the first intermediate in the aqueous cleavage of the Si-Si bond of Si(SiH3)F2-SiH3 (a cluster model of silicon) by HF2⁻, 1 further explicit water, etchant at 1 mol/L, associative path; at this point: adduct by ωB97M-V/SMD//B3LYP-D4 → Wiberg index of the scissile Si–Si bond to the leaving group 0.92, IAO partial charge of the central Si 1.22 e, IAO partial charge of the leaving silicon atom 0.30 e
atomic C adsorbed on Si-terminated NbSi₂(101̄2) precovered with 13.7 Si per nm², surface cell area 1.53 nm² by rev-vdW-DF2 (remark: the layer has a lower arrangement that the search missed) → closest C(ads)–Si(surf) contact 1.86 angstrom
amorphous Ga-Zn oxide (Ga:Zn = 1:5), O atom (neighbours Ga at 1.84 Å (which has 4 O), Zn at 1.87 Å (3 O), Zn at 1.94 Å (4 O); 2.41 Å from the defect) at an O vacancy (charge +2; the missing O was bonded to 1 Ga and 3 Zn; nearest metals Zn at 2.1 Å, Zn at 2.2 Å, Zn at 2.3 Å, Ga at 2.4 Å and Zn at 3.5 Å), 1 eV broadening, energy scale calibrated to ZnO's measured peak by LAK with a full core hole on r2SCAN geometries (remark: such values missed their lab check; a learned potential made the glass; includes a lasting rearrangement of the glass) → E_onset (O K-edge, σ = 0.25 Mb) 531.92 eV, centre of gravity of the oxygen K-edge X-ray absorption spectrum over 528–548 eV 538.57 eV, energy of the 1st of 3 peaks in the oxygen K-edge X-ray absorption spectrum 533.3 eV, O K-edge NEXAFS peak energy (2nd peak out of 3) 535.3 eV, O K-edge photoabsorption peak location (no. 3 of 3) 545.8 eV
hexagonal lanthanum oxide (P3̄m1, #164), point defect Sn_La, total magnetic moment 1 μB for q = 0 and 0 μB for q = -1 by HISS (remark: one charge is never the lowest (negative U); the host also self-traps holes; such values missed their lab check) → vertical photoluminescence energy for hole capture at charge -1 1.90 eV, vertical absorption energy for exciting a valence band electron to the defect at charge 0 4.70 eV